Simulation summary

Within r2SCAN on r2SCAN+rVV10 geometries, a surface Ir atom (bonded to 9 Ir, and to S of the adsorbate; 0.1 Å above the adsorbate-free surface's top heavy atom; one of 3 alike) beside adsorbed atomic S on clean Ir(111) surface (surface coverage 0.98 nm⁻²) is found to have a Bader charge of Ir (ground state) of 0.02 e and a Bader charge of Ir (with the core hole, counting its charge) of -0.14 e.